DFT results

Compound	Symmetry	System	Theory	Remark	Defect formation energy [eV]
triclinic Y8GaAl2	P-1, #2	neutral Al-site vacancy, supercell size: 33 atoms, reference: pure elements	DFT-PBEsol	-	1.81
hexagonal Nb3CN2	P-6m2, #187	neutral C-site vacancy, supercell size: 48 atoms, reference: pure elements	DFT-HSE06	doubtful: it includes the strain energy of another functional's geometry	1.75
tetragonal MgZr2Sn	I4/mmm, #139	neutral Mg-on-Sn antisite, supercell size: 36 atoms, reference: pure elements	DFT-PBEsol	-	2.01
monoclinic WMo8Pt3	P2/m, #10	neutral Mo-site vacancy (site 4 of 5), supercell size: 24 atoms, reference: pure elements	r2SCAN+D3(BJ)	doubtful: it includes the strain energy of another functional's geometry	2.86
rhombohedral MnCr2GeS6	R3, #146	neutral H interstitial defect, supercell size: 30 atoms, reference: pure elements	DFT-HSE06	doubtful: it includes the strain energy of another functional's geometry	0.60
Cs2ZnF5	P4/mmm	neutral H interstitial, 32-atom cell, from the pure elements	DFT-HSE06	doubtful: it includes the strain energy of another functional's geometry	-4.10
Y4Ga3Al	Pmm2	neutral Al-on-Y antisite (next to 2 Al and 5 Ga), 32-atom cell, from the pure elements	PET-MAD-S 1.6 (machine-learned potential)	-	1.69
trigonal NbW3S7Se	P3m1, #156	neutral S-on-W antisite (site 2 of 3), supercell size: 36 atoms, reference: pure elements	rev-vdW-DF2	-	5.32